Calculated properties

formula, method, result
Gd on top of GaP(110), r2SCAN, interfacial energy -2.70 J/m²
SrF2(111)/CaZn2P2(0001), r2SCAN+rVV10 with HSE06 band edges, valence-band offset (film minus the substrate) -6.06 eV; conduction-band offset (film minus the substrate) 1.51 eV